Relaxed structures from a DFT study of these cases:
- MoCl5 adsorbed on a full inhibitor layer of butanoic acid (bound by nPrCOOH → C4H7O2* + ½ H2; 5.6 per nm²) on bare TiN(100)
- the reaction MoCl5 → MoCl4* + Cl* at a full inhibitor layer of butanoic acid (bound by nPrCOOH → C4H7O2* + ½ H2; 5.6 per nm²) on bare TiN(100)
- the reaction [C4H7O2]* + MoCl5 → Cl* + [C4H7O2]MoCl4* at a full inhibitor layer of butanoic acid (bound by nPrCOOH → C4H7O2* + ½ H2; 5.6 per nm²) on bare TiN(100)
- MoCl5 adsorbed on a full inhibitor layer of butanoic acid (bound by nPrCOOH → C4H7O2* + ½ H2; 5.6 per nm²), less one molecule per cell, on bare TiN(100)
- the reaction MoCl5 → MoCl5* (between the inhibitors) at a full inhibitor layer of butanoic acid (bound by nPrCOOH → C4H7O2* + ½ H2; 5.6 per nm²), less one molecule per cell, on bare TiN(100)
- the reaction MoCl5 → MoCl4* + Cl* at a full inhibitor layer of butanoic acid (bound by nPrCOOH → C4H7O2* + ½ H2; 5.6 per nm²), less one molecule per cell, on bare TiN(100)
- the reaction [C4H7O2]* + MoCl5 → Cl* + [C4H7O2]MoCl4* at a full inhibitor layer of butanoic acid (bound by nPrCOOH → C4H7O2* + ½ H2; 5.6 per nm²), less one molecule per cell, on bare TiN(100)

They can include metastable forms and reference structures, such as a clean host or a free molecule. Learned potentials proposed many of the starting structures, and made any amorphous part.

A slab (C36Cl5H63MoN80O18Ti80, net moment 2 μB), relaxed in r2SCAN+rVV10 with the first 80 atoms held:
283
Lattice="13.3585 0 0 0 13.3585 0 0 0 30" pbc="T T F"
N 0 0 6
N 6.679 0 6
Ti 4.676 0.668 6
Ti 11.355 0.668 6
N 2.672 1.336 6
N 9.351 1.336 6
Ti 0.668 2.004 6
Ti 7.347 2.004 6
N 5.343 2.672 6
N 12.023 2.672 6
Ti 3.34 3.34 6
Ti 10.019 3.34 6
N 1.336 4.008 6
N 8.015 4.008 6
Ti 6.011 4.676 6
Ti 12.691 4.676 6
N 4.008 5.343 6
N 10.687 5.343 6
Ti 2.004 6.011 6
Ti 8.683 6.011 6
N 0 6.679 6
N 6.679 6.679 6
Ti 4.676 7.347 6
Ti 11.355 7.347 6
N 2.672 8.015 6
N 9.351 8.015 6
Ti 0.668 8.683 6
Ti 7.347 8.683 6
N 5.343 9.351 6
N 12.023 9.351 6
Ti 3.34 10.019 6
Ti 10.019 10.019 6
N 1.336 10.687 6
N 8.015 10.687 6
Ti 6.011 11.355 6
Ti 12.691 11.355 6
N 4.008 12.023 6
N 10.687 12.023 6
Ti 2.004 12.691 6
Ti 8.683 12.691 6
Ti 0 0 8.112
Ti 6.679 0 8.112
N 4.676 0.668 8.112
N 11.355 0.668 8.112
Ti 2.672 1.336 8.112
Ti 9.351 1.336 8.112
N 0.668 2.004 8.112
N 7.347 2.004 8.112
Ti 5.343 2.672 8.112
Ti 12.023 2.672 8.112
N 3.34 3.34 8.112
N 10.019 3.34 8.112
Ti 1.336 4.008 8.112
Ti 8.015 4.008 8.112
N 6.011 4.676 8.112
N 12.691 4.676 8.112
Ti 4.008 5.343 8.112
Ti 10.687 5.343 8.112
N 2.004 6.011 8.112
N 8.683 6.011 8.112
Ti 0 6.679 8.112
Ti 6.679 6.679 8.112
N 4.676 7.347 8.112
N 11.355 7.347 8.112
Ti 2.672 8.015 8.112
Ti 9.351 8.015 8.112
N 0.668 8.683 8.112
N 7.347 8.683 8.112
Ti 5.343 9.351 8.112
Ti 12.023 9.351 8.112
N 3.34 10.019 8.112
N 10.019 10.019 8.112
Ti 1.336 10.687 8.112
Ti 8.015 10.687 8.112
N 6.011 11.355 8.112
N 12.691 11.355 8.112
Ti 4.008 12.023 8.112
Ti 10.687 12.023 8.112
N 2.004 12.691 8.112
N 8.683 12.691 8.112
Ti 4.681 0.676 10.221
Ti 11.364 0.677 10.23
Ti 0.669 2.005 10.238
Ti 7.342 1.994 10.217
N 5.344 2.673 10.249
Ti 3.334 3.333 10.222
Ti 10.02 3.34 10.219
Ti 6.013 4.671 10.231
Ti 12.7 4.687 10.225
Ti 2.007 6.021 10.227
Ti 8.685 6.006 10.226
Ti 4.687 7.337 10.22
Ti 11.348 7.349 10.221
N 2.675 8.012 10.249
Ti 0.66 8.669 10.212
Ti 7.34 8.68 10.227
Ti 3.354 9.998 10.204
Ti 10.011 10.016 10.227
N 1.334 10.692 10.228
Ti 6.024 11.349 10.22
Ti 12.668 11.365 10.215
N 4.002 12.023 10.231
Ti 1.985 12.727 10.227
Ti 8.689 12.694 10.221
N 13.353 0.006 10.273
N 2.671 1.341 10.269
N 9.351 1.337 10.257
N 12.029 2.678 10.261
N 1.338 4.011 10.262
N 8.014 4.003 10.258
N 4.01 5.339 10.259
N 10.69 5.343 10.259
N 6.684 6.673 10.266
N 13.357 6.682 10.26
N 9.347 8.014 10.261
N 5.346 9.346 10.254
N 12.018 9.354 10.251
N 8.017 10.685 10.256
N 10.681 12.027 10.253
N 6.679 13.352 10.263
N 3.34 3.341 12.245
N 10.023 3.341 12.246
Ti 1.333 10.688 12.199
Ti 3.986 12.023 12.224
N 4.684 0.628 12.288
N 11.347 0.705 12.301
N 7.319 1.976 12.287
N 12.723 4.704 12.279
N 8.7 5.976 12.289
N 1.994 6.054 12.293
N 4.695 7.321 12.293
N 11.333 7.342 12.286
N 0.695 8.709 12.285
N 7.331 8.702 12.298
N 3.319 10.042 12.273
N 10.014 10.019 12.348
N 5.975 11.336 12.28
N 12.703 11.331 12.281
N 8.698 12.706 12.296
Ti 2.674 1.343 12.412
Ti 9.342 1.346 12.376
N 0.674 2.007 12.373
Ti 5.348 2.65 12.362
Ti 12.029 2.675 12.379
Ti 1.341 4.031 12.383
Ti 8.008 3.996 12.381
N 6.014 4.667 12.36
Ti 4.019 5.336 12.377
Ti 10.693 5.332 12.379
Ti 0.005 6.725 12.389
Ti 6.689 6.674 12.396
Ti 2.684 8.019 12.365
Ti 9.347 8.019 12.384
Ti 5.332 9.342 12.369
Ti 12.017 9.36 12.363
Ti 8.011 10.686 12.377
Ti 10.683 12.031 12.368
N 1.996 12.69 12.361
Ti 6.68 13.33 12.401
Ti 13.354 13.356 12.426
O 5.097 2.478 14.333
O 7.808 10.963 14.349
O 10.966 12.171 14.328
O 3.075 1.523 14.396
O 9.184 1.683 14.361
O 11.96 3.047 14.37
O 8.191 3.692 14.373
O 1.625 4.272 14.373
O 10.942 5.042 14.379
O 3.659 5.214 14.364
O 7.077 6.8 14.389
O 13.141 7.072 14.41
O 9.086 7.794 14.369
O 2.968 8.22 14.362
O 12.167 9.093 14.355
O 4.963 9.249 14.381
O 6.748 12.935 14.413
O 13.016 13.061 14.424
H 3.93 11.493 14.491
C 11.632 4.128 14.938
C 2.595 4.859 14.95
C 3.872 8.91 14.933
C 4.118 1.979 14.966
C 8.74 2.708 14.96
C 8.142 7.179 14.959
C 12.532 8.04 14.966
C 7.193 11.879 14.972
C 12.008 12.508 14.969
H 2.588 12.591 14.977
C 3.297 11.843 15.325
H 1.744 10.317 15.388
C 2.591 10.673 15.991
H 3.972 12.322 16.034
H 12.884 5.161 16.201
H 10.64 10.577 16.247
C 12.12 4.384 16.331
C 3.53 9.481 16.272
C 8.912 2.796 16.448
C 2.438 5.17 16.406
H 1.634 5.916 16.448
H 9.176 6.105 16.392
C 8.36 6.842 16.404
C 12.22 7.948 16.428
H 6.723 9.557 16.371
C 6.973 11.683 16.443
C 12.033 12.188 16.432
C 4.198 1.948 16.458
H 0.215 2.83 16.517
H 4.073 6.542 16.537
H 10.252 1.14 16.627
H 5.853 3.303 16.569
H 9.653 3.585 16.622
H 6.749 5.45 16.553
H 11.849 6.941 16.616
H 12.95 11.615 16.613
H 6.285 1.615 16.74
H 11.422 8.654 16.66
H 8.36 10.072 16.7
H 5.939 11.955 16.676
H 3.914 0.95 16.801
H 3.39 2.588 16.833
H 4.421 9.825 16.798
H 9.923 12.069 16.789
H 8.579 0.745 16.919
H 7.983 3.186 16.87
H 2.027 4.285 16.901
H 11.315 4.863 16.9
H 0.954 7.711 16.898
H 8.772 7.727 16.9
H 3.009 8.738 16.877
C 7.314 10.284 16.939
H 2.185 11.013 16.946
C 10.803 11.431 16.911
C 5.539 2.362 17.033
H 7.577 12.432 16.969
H 12.188 13.116 16.994
C 9.343 1.502 17.114
H 11.996 2.371 17.093
C 12.709 3.2 17.074
H 4.467 4.928 17.055
C 3.684 5.69 17.1
C 7.15 6.287 17.132
H 6.361 7.047 17.152
C 0.08 8.215 17.322
H 0.31 9.285 17.315
Cl 1.402 0.48 17.451
C 7.063 10.133 18.433
C 10.937 10.983 18.359
C 5.481 2.492 18.548
C 13.094 3.581 18.496
H 0.479 4.383 18.509
H 8.263 5.071 18.546
C 7.492 5.848 18.548
C 3.409 6.078 18.545
H 11.833 10.374 18.502
C 9.56 1.66 18.611
H 2.652 6.863 18.607
C 13.19 7.737 18.744
H 6.017 10.318 18.686
H 10.073 10.393 18.672
H 10.32 2.416 18.823
H 4.742 3.242 18.848
H 13.027 6.656 18.766
H 7.324 9.129 18.776
Cl 4.028 12.33 18.768
H 5.197 1.547 19.014
H 0.138 2.727 19.039
H 6.445 2.8 18.959
H 4.31 6.451 19.034
H 7.662 10.846 19.006
H 11.036 11.834 19.035
H 9.903 0.729 19.063
H 8.639 1.959 19.115
H 12.225 3.94 19.056
H 3.044 5.225 19.124
H 6.618 5.443 19.061
H 7.871 6.682 19.144
H 12.306 8.216 19.17
H 0.673 7.968 19.395
Mo 1.796 12.963 19.511
Cl 1.329 10.757 19.816
Cl 12.96 0.212 20.171
Cl 2.727 0.932 21.082

A slab (C36H63N80O18Ti80), relaxed in r2SCAN+rVV10 with the first 80 atoms held:
277
Lattice="13.3585 0 0 0 13.3585 0 0 0 27.5" pbc="T T F"
N 0 0 6
N 6.679 0 6
Ti 4.676 0.668 6
Ti 11.355 0.668 6
N 2.672 1.336 6
N 9.351 1.336 6
Ti 0.668 2.004 6
Ti 7.347 2.004 6
N 5.343 2.672 6
N 12.023 2.672 6
Ti 3.34 3.34 6
Ti 10.019 3.34 6
N 1.336 4.008 6
N 8.015 4.008 6
Ti 6.011 4.676 6
Ti 12.691 4.676 6
N 4.008 5.343 6
N 10.687 5.343 6
Ti 2.004 6.011 6
Ti 8.683 6.011 6
N 0 6.679 6
N 6.679 6.679 6
Ti 4.676 7.347 6
Ti 11.355 7.347 6
N 2.672 8.015 6
N 9.351 8.015 6
Ti 0.668 8.683 6
Ti 7.347 8.683 6
N 5.343 9.351 6
N 12.023 9.351 6
Ti 3.34 10.019 6
Ti 10.019 10.019 6
N 1.336 10.687 6
N 8.015 10.687 6
Ti 6.011 11.355 6
Ti 12.691 11.355 6
N 4.008 12.023 6
N 10.687 12.023 6
Ti 2.004 12.691 6
Ti 8.683 12.691 6
Ti 0 0 8.112
Ti 6.679 0 8.112
N 4.676 0.668 8.112
N 11.355 0.668 8.112
Ti 2.672 1.336 8.112
Ti 9.351 1.336 8.112
N 0.668 2.004 8.112
N 7.347 2.004 8.112
Ti 5.343 2.672 8.112
Ti 12.023 2.672 8.112
N 3.34 3.34 8.112
N 10.019 3.34 8.112
Ti 1.336 4.008 8.112
Ti 8.015 4.008 8.112
N 6.011 4.676 8.112
N 12.691 4.676 8.112
Ti 4.008 5.343 8.112
Ti 10.687 5.343 8.112
N 2.004 6.011 8.112
N 8.683 6.011 8.112
Ti 0 6.679 8.112
Ti 6.679 6.679 8.112
N 4.676 7.347 8.112
N 11.355 7.347 8.112
Ti 2.672 8.015 8.112
Ti 9.351 8.015 8.112
N 0.668 8.683 8.112
N 7.347 8.683 8.112
Ti 5.343 9.351 8.112
Ti 12.023 9.351 8.112
N 3.34 10.019 8.112
N 10.019 10.019 8.112
Ti 1.336 10.687 8.112
Ti 8.015 10.687 8.112
N 6.011 11.355 8.112
N 12.691 11.355 8.112
Ti 4.008 12.023 8.112
Ti 10.687 12.023 8.112
N 2.004 12.691 8.112
N 8.683 12.691 8.112
Ti 4.684 0.681 10.221
Ti 11.362 0.673 10.232
Ti 0.669 2.007 10.236
Ti 7.34 1.994 10.225
Ti 3.336 3.334 10.223
Ti 10.017 3.34 10.221
Ti 6.01 4.669 10.239
Ti 12.699 4.687 10.227
Ti 2.008 6.023 10.231
Ti 8.685 6.007 10.232
Ti 4.688 7.338 10.226
Ti 11.347 7.348 10.227
N 2.676 8.012 10.248
Ti 0.659 8.668 10.215
Ti 7.342 8.68 10.232
Ti 3.354 9.994 10.203
Ti 10.013 10.016 10.237
N 1.334 10.691 10.226
Ti 6.031 11.347 10.218
Ti 12.665 11.361 10.217
N 4.004 12.024 10.226
Ti 1.984 12.725 10.221
Ti 8.692 12.694 10.228
N 13.352 0.005 10.261
N 2.672 1.341 10.257
N 9.35 1.337 10.257
N 5.343 2.674 10.256
N 12.027 2.678 10.255
N 1.338 4.013 10.26
N 8.011 4.003 10.257
N 4.009 5.341 10.259
N 10.689 5.342 10.262
N 6.684 6.673 10.266
N 13.357 6.682 10.258
N 9.347 8.014 10.263
N 5.347 9.346 10.252
N 12.018 9.352 10.254
N 8.021 10.685 10.255
N 10.683 12.025 10.259
N 6.682 13.351 10.262
Ti 1.334 10.691 12.195
Ti 3.992 12.026 12.202
N 4.683 0.627 12.294
N 11.346 0.7 12.307
N 7.315 1.978 12.296
N 3.338 3.339 12.252
N 10.021 3.341 12.25
N 12.721 4.699 12.284
N 8.699 5.976 12.296
N 1.994 6.053 12.298
N 4.691 7.328 12.306
N 11.334 7.339 12.293
N 0.694 8.71 12.291
N 7.333 8.702 12.304
N 3.322 10.048 12.278
N 5.977 11.339 12.283
N 12.706 11.331 12.288
N 8.701 12.706 12.308
Ti 0.001 0.002 12.387
Ti 2.665 1.333 12.374
Ti 9.342 1.347 12.365
N 0.673 2.009 12.364
Ti 5.335 2.644 12.369
Ti 12.031 2.67 12.358
Ti 1.343 4.027 12.37
Ti 8 3.997 12.368
N 6.01 4.666 12.369
Ti 4.017 5.337 12.368
Ti 10.695 5.324 12.375
Ti 0.008 6.722 12.374
Ti 6.687 6.677 12.387
Ti 2.688 8.026 12.354
Ti 9.345 8.016 12.381
Ti 5.331 9.348 12.357
Ti 12.018 9.356 12.362
N 10.017 10.019 12.361
Ti 8.019 10.688 12.364
Ti 10.695 12.034 12.374
N 2.003 12.685 12.358
Ti 6.68 13.326 12.385
O 3.007 1.474 14.392
O 9.174 1.686 14.377
O 5.022 2.466 14.388
O 11.957 3.006 14.366
O 8.172 3.698 14.386
O 1.619 4.276 14.395
O 10.961 5.018 14.42
O 3.65 5.238 14.381
O 7.067 6.798 14.402
O 13.14 7.047 14.421
O 9.087 7.781 14.393
O 2.951 8.271 14.391
O 12.157 9.07 14.384
O 4.956 9.296 14.408
O 7.821 10.955 14.362
O 11.026 12.174 14.388
O 6.737 12.921 14.442
O 13.07 13.11 14.412
H 3.66 11.563 14.661
C 11.636 4.082 14.944
C 2.575 4.899 14.948
C 4.019 1.968 14.97
C 8.709 2.706 14.959
C 8.14 7.158 14.962
C 12.514 8.003 14.967
C 3.874 8.932 14.952
C 7.193 11.862 14.972
C 12.072 12.566 14.975
H 2.379 12.564 15.365
C 3.145 11.823 15.595
H 1.701 10.217 15.673
C 2.566 10.575 16.243
H 3.897 12.289 16.234
H 12.932 5.026 16.253
H 1.665 6.128 16.347
C 3.579 9.421 16.348
H 6.827 9.505 16.347
H 0.183 2.657 16.421
C 12.142 4.273 16.352
C 2.385 5.299 16.386
H 9.175 6.044 16.375
C 8.356 6.777 16.403
C 12.182 7.883 16.43
C 6.96 11.638 16.447
C 3.996 1.987 16.478
C 8.833 2.777 16.459
H 6.757 5.371 16.487
H 4.122 6.53 16.532
H 10.919 10.618 16.505
C 12.163 12.35 16.465
H 10.121 1.082 16.639
H 11.983 6.835 16.646
H 11.272 8.453 16.626
H 5.9 11.834 16.642
H 5.757 3.169 16.696
H 9.582 3.55 16.669
H 8.426 10.101 16.712
H 13.121 11.849 16.65
H 3.552 1.049 16.821
H 6.038 1.451 16.834
H 3.277 2.764 16.764
H 4.499 9.755 16.829
H 8.436 0.733 16.887
H 7.894 3.171 16.855
H 1.872 4.485 16.905
H 8.755 7.649 16.931
H 0.914 7.999 16.944
H 3.146 8.604 16.928
C 7.366 10.255 16.934
H 10.074 12.096 16.87
H 12.261 13.336 16.935
H 11.94 2.23 16.966
C 12.694 3.02 17.01
H 11.355 4.738 16.955
H 7.502 12.414 16.998
C 9.215 1.465 17.114
C 5.346 2.25 17.122
H 4.372 4.91 17.102
C 3.65 5.73 17.106
C 7.137 6.196 17.095
H 6.341 6.947 17.11
C 11.008 11.559 17.054
H 0.024 9.475 17.238
H 2.198 10.817 17.245
C 13.321 8.387 17.321
C 7.1 10.071 18.421
C 13.097 3.269 18.458
H 0.498 4.052 18.534
H 8.239 4.979 18.517
C 7.442 5.728 18.511
C 3.371 6.175 18.534
C 11.188 11.305 18.544
C 9.404 1.594 18.616
C 5.246 2.358 18.636
H 2.646 6.994 18.561
H 6.039 10.192 18.656
H 12.106 10.748 18.744
C 13.126 7.972 18.771
H 7.4 9.077 18.758
H 10.215 2.288 18.853
H 0.143 2.367 18.921
H 4.572 3.17 18.925
H 13.15 6.883 18.867
H 6.563 5.279 18.979
H 4.281 6.52 19.03
H 10.355 10.729 18.954
H 7.65 10.806 19.016
H 9.646 0.632 19.072
H 4.859 1.436 19.078
H 8.499 1.97 19.1
H 6.218 2.562 19.088
H 12.241 3.595 19.057
H 2.955 5.359 19.131
H 7.769 6.557 19.144
H 11.251 12.243 19.101
H 12.161 8.315 19.151
H 0.546 8.382 19.416

A slab (C36H63N80O18Ti80), relaxed in r2SCAN+rVV10 with the first 80 atoms held:
277
Lattice="13.3585 0 0 0 13.3585 0 0 0 27.5" pbc="T T F"
N 0 0 6
N 6.679 0 6
Ti 4.676 0.668 6
Ti 11.355 0.668 6
N 2.672 1.336 6
N 9.351 1.336 6
Ti 0.668 2.004 6
Ti 7.347 2.004 6
N 5.343 2.672 6
N 12.023 2.672 6
Ti 3.34 3.34 6
Ti 10.019 3.34 6
N 1.336 4.008 6
N 8.015 4.008 6
Ti 6.011 4.676 6
Ti 12.691 4.676 6
N 4.008 5.343 6
N 10.687 5.343 6
Ti 2.004 6.011 6
Ti 8.683 6.011 6
N 0 6.679 6
N 6.679 6.679 6
Ti 4.676 7.347 6
Ti 11.355 7.347 6
N 2.672 8.015 6
N 9.351 8.015 6
Ti 0.668 8.683 6
Ti 7.347 8.683 6
N 5.343 9.351 6
N 12.023 9.351 6
Ti 3.34 10.019 6
Ti 10.019 10.019 6
N 1.336 10.687 6
N 8.015 10.687 6
Ti 6.011 11.355 6
Ti 12.691 11.355 6
N 4.008 12.023 6
N 10.687 12.023 6
Ti 2.004 12.691 6
Ti 8.683 12.691 6
Ti 0 0 8.112
Ti 6.679 0 8.112
N 4.676 0.668 8.112
N 11.355 0.668 8.112
Ti 2.672 1.336 8.112
Ti 9.351 1.336 8.112
N 0.668 2.004 8.112
N 7.347 2.004 8.112
Ti 5.343 2.672 8.112
Ti 12.023 2.672 8.112
N 3.34 3.34 8.112
N 10.019 3.34 8.112
Ti 1.336 4.008 8.112
Ti 8.015 4.008 8.112
N 6.011 4.676 8.112
N 12.691 4.676 8.112
Ti 4.008 5.343 8.112
Ti 10.687 5.343 8.112
N 2.004 6.011 8.112
N 8.683 6.011 8.112
Ti 0 6.679 8.112
Ti 6.679 6.679 8.112
N 4.676 7.347 8.112
N 11.355 7.347 8.112
Ti 2.672 8.015 8.112
Ti 9.351 8.015 8.112
N 0.668 8.683 8.112
N 7.347 8.683 8.112
Ti 5.343 9.351 8.112
Ti 12.023 9.351 8.112
N 3.34 10.019 8.112
N 10.019 10.019 8.112
Ti 1.336 10.687 8.112
Ti 8.015 10.687 8.112
N 6.011 11.355 8.112
N 12.691 11.355 8.112
Ti 4.008 12.023 8.112
Ti 10.687 12.023 8.112
N 2.004 12.691 8.112
N 8.683 12.691 8.112
Ti 4.684 0.685 10.217
Ti 11.365 0.673 10.231
Ti 0.669 2.004 10.236
Ti 7.339 1.997 10.223
Ti 3.334 3.334 10.224
Ti 10.017 3.34 10.221
Ti 6.01 4.669 10.242
Ti 12.7 4.686 10.228
Ti 2.01 6.025 10.231
Ti 8.684 6.006 10.233
Ti 4.688 7.339 10.227
Ti 11.347 7.348 10.226
Ti 0.66 8.668 10.217
Ti 7.342 8.679 10.231
N 5.348 9.346 10.25
Ti 3.353 9.99 10.201
Ti 10.012 10.016 10.237
N 1.334 10.691 10.227
Ti 6.034 11.345 10.213
Ti 12.665 11.361 10.216
N 4.004 12.023 10.226
Ti 1.98 12.724 10.219
Ti 8.693 12.694 10.226
N 13.351 0.004 10.263
N 2.671 1.34 10.258
N 9.35 1.337 10.256
N 5.342 2.676 10.257
N 12.027 2.678 10.256
N 1.338 4.012 10.26
N 8.011 4.003 10.26
N 4.009 5.341 10.259
N 10.689 5.342 10.262
N -0.001 6.682 10.258
N 6.684 6.673 10.268
N 2.676 8.012 10.252
N 9.347 8.014 10.262
N 12.018 9.352 10.254
N 8.021 10.686 10.256
N 10.682 12.025 10.257
N 6.681 13.352 10.257
Ti 1.335 10.693 12.196
Ti 3.996 12.024 12.194
N 4.682 0.627 12.284
N 11.346 0.7 12.306
N 7.315 1.978 12.293
N 3.337 3.336 12.255
N 10.021 3.34 12.25
N 12.723 4.699 12.284
N 8.7 5.976 12.298
N 1.994 6.054 12.301
N 4.691 7.33 12.312
N 11.334 7.339 12.29
N 0.695 8.71 12.291
N 7.333 8.704 12.302
N 3.324 10.051 12.276
N 5.976 11.341 12.275
N 12.705 11.331 12.287
N 8.699 12.706 12.306
Ti 13.357 -0.001 12.393
Ti 2.662 1.329 12.376
Ti 9.344 1.344 12.363
N 0.673 2.006 12.364
Ti 5.329 2.65 12.371
Ti 12.03 2.671 12.36
Ti 1.343 4.026 12.371
Ti 8.001 3.993 12.374
N 6.01 4.665 12.373
Ti 4.014 5.342 12.368
Ti 10.694 5.326 12.374
Ti 0.011 6.719 12.374
Ti 6.689 6.676 12.391
Ti 2.689 8.029 12.362
Ti 9.345 8.02 12.381
Ti 5.333 9.348 12.354
Ti 12.018 9.354 12.361
N 10.016 10.019 12.362
Ti 8.017 10.692 12.367
Ti 10.692 12.032 12.369
N 2.004 12.681 12.36
Ti 6.68 13.332 12.371
O 3.035 1.391 14.39
O 9.175 1.67 14.376
O 5.035 2.413 14.398
O 11.956 3.013 14.367
O 8.182 3.686 14.391
O 1.637 4.232 14.392
O 10.965 5.026 14.417
O 3.661 5.211 14.374
O 7.08 6.8 14.41
O 13.158 7.045 14.41
O 9.092 7.799 14.384
O 2.955 8.305 14.409
O 12.17 9.066 14.384
O 4.966 9.319 14.393
O 7.795 10.97 14.372
O 11.009 12.169 14.376
O 6.707 12.935 14.42
O 13.054 13.099 14.419
C 11.649 4.095 14.94
C 4.097 1.784 14.96
C 8.726 2.696 14.962
C 2.632 4.777 14.959
C 8.154 7.169 14.961
C 12.569 8.017 14.97
C 3.886 8.967 14.952
C 7.149 11.876 14.963
C 12.06 12.538 14.97
H 1.953 10.665 15.644
H 3.485 11.516 15.565
H 12.946 5.085 16.209
C 2.888 10.839 16.19
C 12.184 4.306 16.333
C 3.635 9.505 16.337
C 4.235 1.44 16.421
H 0.269 2.731 16.372
H 9.272 6.14 16.374
C 8.394 6.8 16.402
H 6.84 9.527 16.408
H 10.764 10.638 16.392
C 6.855 11.666 16.429
C 12.159 12.248 16.446
H 4.096 0.355 16.492
H 6.359 1.406 16.463
C 8.888 2.78 16.458
C 2.57 4.91 16.457
H 6.928 5.261 16.47
C 12.352 7.93 16.456
H 10.218 1.113 16.582
H 9.611 3.584 16.638
H 3.917 6.558 16.632
H 13.072 11.655 16.58
H 5.772 11.791 16.556
H 1.657 5.471 16.685
H 11.956 6.937 16.675
H 4.678 5.007 16.805
H 1.091 7.557 16.75
H 11.606 8.668 16.753
H 4.587 9.661 16.848
H 8.394 10.222 16.786
H 7.948 3.143 16.88
H 2.401 3.909 16.868
H 8.718 7.701 16.934
H 3.026 8.803 16.91
H 10.068 12.143 16.924
H 8.568 0.734 16.983
H 3.376 1.869 16.951
C 5.551 1.854 17.049
H 12.057 2.26 16.964
H 5.672 2.937 16.957
C 12.788 3.073 16.983
H 11.399 4.752 16.954
C 7.323 10.328 16.977
C 10.957 11.514 17.017
H 7.304 12.497 16.985
H 12.353 13.193 16.967
C 9.345 1.492 17.118
C 3.784 5.57 17.081
C 7.227 6.113 17.085
H 6.366 6.788 17.1
H 0.598 9.196 17.119
C 0.299 8.147 17.223
H 2.034 12.426 17.387
C 2.591 11.498 17.528
H 3.513 11.735 18.065
H 1.998 10.841 18.169
C 13.226 3.344 18.416
C 5.645 1.431 18.507
H 0.634 4.121 18.46
H 8.45 5.015 18.503
C 7.57 5.665 18.499
C 7.033 10.189 18.465
C 11.172 11.109 18.468
H 5.543 0.346 18.611
C 9.657 1.673 18.595
C 3.665 5.68 18.593
H 12.058 10.476 18.569
H 10.485 2.372 18.737
C 0.168 7.78 18.694
H 5.964 10.288 18.676
H 13.325 6.712 18.81
H 7.354 9.217 18.845
H 6.602 1.716 18.947
H 0.278 2.446 18.883
H 2.764 6.229 18.88
H 10.318 10.552 18.859
H 12.389 3.683 19.033
H 6.747 5.11 18.954
H 4.523 6.2 19.025
H 7.551 10.961 19.041
H 9.938 0.726 19.062
H 4.856 1.894 19.106
H 8.798 2.071 19.142
H 3.606 4.692 19.058
H 7.792 6.518 19.146
H 11.325 11.982 19.109
H 1.079 8.012 19.249
H 12.702 8.321 19.165
